According to DFT-HSE06, C₂H₂Cl₂N₂PbS₂ [P2₁2₁2₁, No. 19] has a calculated VBM–CBM gap of 3.7 eV.

At the r2SCAN+rVV10 level, K3PmCl6 [P21/c] shows an electron effective mass in a direction tilted 16 degrees from the a axis of 20 m_e, an electron effective mass along [010] of 22 m_e and an electron effective mass at 16° from the normal to the ab plane of 30 m_e.

At the DFT-r2SCAN level, BaLa₂O₅Pt [P4/mbm, No. 127] shows a mean Ba Bader volume of 23.6 Å³, a mean La Bader volume of 17.3 Å³, a mean Pt Bader volume of 19.1 Å³ and a mean O Bader volume of 12.9 Å³.

At the r2SCAN+U shifted to the HSE06 gap level, Cr₄Gd₄O₁₁ [P1, No. 1] shows a n (λ = 589 nm, E at 3° to c) of 2.34, a 589 nm refractive index along an indicatrix axis inclined at 43° to a of 2.37 and a refractive index n at 44° from [010] (λ = 589 nm) of 2.74.

According to DFT-r2SCAN, Al₂BaCa₂Ga₂ [R3̄m, No. 166] has a reflectance at 450 nm of 55 %, a reflectance at 550 nm of 57 %, a reflectance at 633 nm of 56 % and a reflectance at 650 nm of 55 %.

At the r2SCAN+rVV10 level, C30H34N8O8 [P-1] shows a nearest-neighbour H–O distance of 0.98 Å, a nearest-neighbour H–N distance of 1.04 Å, a nearest-neighbour C–H distance of 1.08 Å, a nearest-neighbour C–O distance of 1.23 Å, a nearest-neighbour C–N distance of 1.29 Å and a nearest-neighbour C–C distance of 1.38 Å.

At the r2SCAN shifted to the HSE06 gap level, GeOsRuTi [F4̄3m, No. 216] shows a linear absorption coefficient (direct transitions, 589 nm) of 11 per μm and a theoretical maximum power conversion efficiency of a 0.5 μm thick solar cell from direct absorption of 13.2 %.

At the DFT-r2SCAN level, BaO₈P₂Ta [C2/m, No. 12] shows a hull distance of 72 meV/atom, a cohesive energy per atom of 6.10 eV/atom, a density ρ of 4.81 g/cm3 and a formation energy per atom including spin-orbit coupling of -2.805 eV/atom.